{"formula": "NiSi2", "sg": "Fm-3m", "case": "randomly placed Cl atoms on Si sites, 12.1 per 100 lattice sites, or 18% of the Si sites, atoms at rest, averaged over directions", "xc": "PBEsol + Kubo-Greenwood", "remark": "the lattice partly rebuilt itself on relaxing; a cell changed shape, which a film might not allow", "electrical resistivity in the T → 0 limit [μΩ·cm]": 208, "ρ_res/c (c = defect concentration) [μΩ cm per % of sites]": 17}
{"formula": "(001)-oriented polar orthorhombic HfO2 (space group Pca2_1) between short-circuited (110)-oriented tungsten electrodes", "case": "8 cation planes thick, bcc W strained to fit the film, abrupt single-domain model, polarization counted from cubic fluorite, with 1/2 O removed and 1/2 N added for each outermost cation at its top interface, polarized away from the top interface, planes counted from the interface that the polarization points away from", "xc": "r2SCAN+rVV10", "remark": "not checked against measurements", "average cation Bader charge in cation layer 7 [e]": 2.65, "average cation Bader charge in cation layer 8 [e]": 2.28}